Simulation summary

bare, unpassivated (001) surface of the C54 polymorph of TiSi2, C atom (bonded to H and 2 C; one of 5 alike) of intact adsorbed aniline, 0.64 nm⁻² coverage by r2SCAN on r2SCAN+rVV10 geometries (remark: the thin slab distorts; the surface is metastable, as it has a lower form; a bond of the surface opens) → Bader effective charge of carbon in the ground state -0.02 e, Bader charge on core-ionised C, counting the hole's positive charge -1.29 e, Bader electron gain ΔN of the adsorbate in response to core ionization (overestimates the transferred charge) 0.79, CLS_max − CLS_min for C 1s over like atoms (initial state) 0.11 eV
HfCl4/α-cristobalite SiO2(101) with 4.9 OCH3 nm⁻², undissociated, 0.61 molecules/nm² by r2SCAN+rVV10 (remark: not checked against measurements; distant slab atoms move, so it may depend on the cell's size) → binding energy to the surface (negative if bound) -1.07 eV
gas-phase protolysis MoO2Br2 + (CH3)3CNH2 → MoO2((CH3)3CNH)Br + HBr by r2SCAN-D4//ωB97X-D3(BJ) (remark: the same calculation in ωB97M-V missed its lab check on activation energies) → enthalpy barrier at 298 K with respect to the free reactants on the singlet potential energy surface 24.6 kJ/mol
the gas-phase reaction SnMe3(NHtBu) → SnMe3(NH2) + Me2C=CH2 by transition-state theory on PBE0-D3(BJ) (remark: not checked against measurements) → decadic logarithm of k∞ in s⁻¹ at a temperature of 200 °C -15.4, decadic logarithm of k∞ in s⁻¹ at a temperature of 300 °C -10.4, decadic logarithm of k∞ in s⁻¹ at a temperature of 400 °C -6.8
polar orthorhombic (Pca21) ZrO2 with Y on 3.12% of the cation sites and V on 3.12% of the cation sites, stress-free, one quasi-random Zr30YVO64 cell, single domain, axis 1 the long one and 3 along the polarization as counted from fluorite by r2SCAN meta-GGA (remark: not checked against measurements) → piezoelectric modulus d33 -2.0 pm/V, piezoelectric modulus d31 -6.3 pm/V, piezoelectric modulus d32 -2.9 pm/V, piezoelectric modulus d15 -6.8 pm/V, piezoelectric modulus d24 9.5 pm/V, d33,f with in-plane substrate clamping, along c -4.42 pm/V
the Al-rich antiphase boundary on (1 1 1) with displacement vector 1/2[1 -1 1] in CsCl-type OsAl by r2SCAN meta-GGA (remark: not checked against measurements) → areal energy of the APB, μ_Al equal to the energy per atom of elemental Al -0.194 J/m2
amorphous Si3N4 slab with NH2 and NH densities of 4.3 and 4.3 nm⁻² bearing the N-WF5* species left when WF6 reacts with N-H* and gives off HF, H2 adsorbed, 1.16 nm² supercell by r2SCAN+rVV10 (remark: one patch of a glass that a learned potential made; the precursor's own reaction is doubtful; the slab has a lower form) → nearest-neighbour distance from the molecule's H to surface N 2.92 angstrom, sum of the Bader net atomic charges over the adsorbed molecule 0.00 e
a-In–Ga–Zn–O with cation ratio In:Ga:Zn = 10:1:1, nearest metal to an H on metal at an O vacancy holding one H (charge +1) by HSE06 ΔSCF on r2SCAN geometries (remark: not checked against measurements; a learned potential made the glass; without the cell's charged background, about 0.2 eV higher per unit of positive charge) → In 3d ⟨ΔE_b⟩ over 11 In sites (zero at the mean In binding energy of the film without defects) 0.33 eV, In 3d XPS binding-energy shift from the element's average in the defect-free film (lowest of 11 sites occupied by In) 0.14 eV, ΔBE(In 3d) relative to the In mean in the defect-free film (max of 11 In sites) 0.69 eV, average In 3d binding energy of the 7 sites bonded to 4 O and 1 H minus the average for In in the defect-free film 0.25 eV, average In 3d binding energy of the 3 sites bonded to 5 O and 1 H minus the average for In in the defect-free film 0.38 eV
AlB2 (aluminium diboride) (P6/mmm) by r2SCAN + Boltzmann transport (remark: this method missed its lab check) → electrical resistivity due to phonon scattering at 673 K, current along a 13.7 μΩ·cm, electrical resistivity due to phonon scattering at 673 K, current along c 11.1 μΩ·cm, orientationally averaged phonon-limited resistivity at 673 K 12.7 μΩ·cm
gaseous SeH(NHtBu) by PBE0-D3(BJ) → dipole moment 1.73 D, E_HOMO -6.64 eV, calculated HOMO–LUMO gap 6.23 eV, ZPVE 384.1 kJ/mol, standard entropy S° at 298 K 376 J/(mol K), strongest IR band position (harmonic) 3137 cm-1
Ti-substituted Pca2₁ HfO2, 6.25% of cation sites, polar-phase (001) in-plane lattice, ε_∥ = -1%, this phase in its lowest-energy epitaxial orientation, single quasirandom Hf30Ti2O64 supercell by DFT (PBEsol) (remark: not checked against measurements) → energy relative to the polar o-phase (Pca2_1) film 0.0 meV per formula unit
bare (110)-oriented surface of rutile-structured TiO2 by r2SCAN ΔSCF on r2SCAN+rVV10 geometries (remark: its calibration, in a metal, may not carry over) → Ti 2p3/2 core ionization energy at an interior site around 4 Å deep (from the vacuum level, calibrated to one experimental peak) 463.75 eV
amorphous HfO2 with 6.7 OH per nm², reaction C6H15OSi* + H* → C6H16OSi at a full inhibitor layer of butyl(dimethylamino)dimethylsilane (bound by SiMe2(nBu)(NMe2) + H* → SiC6H15* + C2H7N; 2.5 per nm²), 1.19 nm² cell by transition-state theory on r2SCAN+rVV10 (remark: this method missed its lab check on layers' densities and losses; crowded by its periodic images; one patch of a glass that a learned potential made; other bonds change too; the loss may only thin the layer) → base-10 logarithm of the per-site net rate in s⁻¹ at 150 °C, assuming no competing reactions 0.9, base-10 logarithm of the per-site net rate in s⁻¹ at 250 °C, assuming no competing reactions 4.7, base-10 logarithm of the per-site net rate in s⁻¹ at 350 °C, assuming no competing reactions 7.3, base-10 logarithm of the per-site net rate in s⁻¹ at 450 °C, assuming no competing reactions 9.1
scission of SiFN(CH3)2* into SiN(CH3)2* and F* on the (011) face of PtSi terminated by Si (axes b < a < c) by optB88-vdW//rev-vdW-DF2 (remark: not checked against measurements) → reaction energy relative to isolated adsorbed species, without coadsorbate interactions -0.15 eV
neon–bromine neutral-atom pair in isolation, lowest electronic state obtained, classical binary collision, repulsive part of the potential only, energy in the centre-of-mass frame by scalar-relativistic MP2 (remark: not checked against measurements) → momentum-transfer cross section at 100 eV 2.85 Å², momentum-transfer cross section at 300 eV 1.70 Å², momentum-transfer cross section at 1000 eV 0.829 Å², momentum-transfer cross section at 3000 eV 0.374 Å²
H-passivated Si(100)-2×1 surface made up of H–Si–Si–H dimers, band of the Si-H stretch of SiH bonded to three Si (5 modes per cell) at the reacting site before the step Si-H* + MoCl5 → Si-MoCl4* + HCl, cell area 1.2 nm² by rev-vdW-DF2 → ω_harm (intensity-weighted mean) 2082 cm-1